crystal, symmetry, system, theory, remark, result
Ta3TiO6, R-3, temperature: 300, "Boltzmann equation in PET-MAD, on a structure that the potential relaxed and DFT didn't", -, share of the lattice thermal conductivity that is tunnelling between modes at 300 K by the Boltzmann equation in a learned potential 3.27 %; share of the heat-carrying phonons' scattering that is by four-phonon collisions at 300 K by the Boltzmann equation in a learned potential 4.9 %; free path beyond which half of the heat is carried at 300 K by the Boltzmann equation in a learned potential 66.4 nm; lattice thermal conductivity along a at 300 K by the Boltzmann equation in a learned potential 5.51 W/(m K); lattice thermal conductivity along b at 300 K by the Boltzmann equation in a learned potential 5.51 W/(m K); lattice thermal conductivity along c at 300 K by the Boltzmann equation in a learned potential 7.08 W/(m K)
rock-salt cerium monocarbide, -, -, r²SCAN, -, computed band gap 0.00 eV
GaLiAs4, P41, (101) facet, r²SCAN, may be polar, surface energy 0.61 J/m²
Rb2Ge4O9, P63/m, -, r²SCAN0, -, formation energy -1.93 eV per atom
Ru3YB2, P6/mmm, -, r²SCAN, -, "mean linear thermal expansion at 300 K in the full quasi-harmonic approximation by r2SCAN 9.2 10⁻⁶/K; share of the positive part of the expansion at 300 K that modes with a negative Grüneisen parameter cancel, by r2SCAN 0.00 %; mismatch between 8 × 10⁻⁶/K and the mean linear thermal expansion from 300 to 1000 K by r2SCAN 1.7 10⁻⁶/K"
La4BiTe3, Pm-3m, -, r²SCAN, -, formation energy -1.72 eV per atom
LaBiTc2O10, P1, "gap: HSE06, wavelength: 589, thickness: 500", "r²SCAN with spin-orbit coupling, by independent particles and with the shift to HSE06's gap, at long wavelengths", -, long-wave refractive index by independent particles with spin-orbit coupling 2.21; long-wave birefringence by independent particles with spin-orbit coupling 0.047
CuRbO, I4/mmm, temperature: 300, Boltzmann equation in the hybrid HSE06, -, "mean lattice thermal conductivity in HSE06 at 300 K 1.48 W/(m K); lattice thermal conductivity in its worst direction at 300 K by the Boltzmann equation in HSE06 1.47 W/(m K); ratio of the best direction's lattice thermal conductivity to the worst's at 300 K by the Boltzmann equation in HSE06 1.03; mean width of the phonons, as a share of their frequency, at 300 K by the Boltzmann equation in HSE06 4.17 %; share of the lattice thermal conductivity that is tunnelling between modes at 300 K by the Boltzmann equation in HSE06 11.87 %"
TcW4TaS12, Pmmn, -, r²SCAN with independent particles and HSE06's gap, -, spread of the onset of absorption between polarisations 0.40 eV; electronic permittivity by independent particles 11.89; limiting solar efficiency of a film 500 nm thick 18.3 %; absorption coefficient at 589 nm 5.09 per μm
CuNa2AsS4, Pc, -, r²SCAN+rVV10, -, formation energy -0.68 eV per atom
BeZn3Te4, P-43m, temperature: 300, r²SCAN, -, lattice thermal conductivity in its best direction at 300 K by the Boltzmann equation in r2SCAN 15.64 W/(m K); mean lattice thermal conductivity with one isotope of each element at 300 K by the Boltzmann equation in r2SCAN 16.52 W/(m K); share of the heat-carrying phonons' scattering that is by four-phonon collisions at 300 K by the Boltzmann equation in r2SCAN 14.4 %; free path beyond which half of the heat is carried at 300 K by the Boltzmann equation in r2SCAN 204.0 nm; lattice thermal conductivity along a at 300 K by the Boltzmann equation in r2SCAN 15.64 W/(m K); lattice thermal conductivity along b at 300 K by the Boltzmann equation in r2SCAN 15.64 W/(m K)
calcium copper titanate (CaCu3Ti4O12), Im-3, temperature: 300, "Boltzmann equation in PET-OMat, on a structure that the potential relaxed and DFT didn't", -, "mean width of the phonons, as a share of their frequency, at 300 K by the Boltzmann equation in a learned potential 5.12 %; share of the lattice thermal conductivity that is tunnelling between modes at 300 K by the Boltzmann equation in a learned potential 30.88 %; share of the heat-carrying phonons' scattering that is by four-phonon collisions at 300 K by the Boltzmann equation in a learned potential 17.7 %; free path beyond which half of the heat is carried at 300 K by the Boltzmann equation in a learned potential 3.3 nm"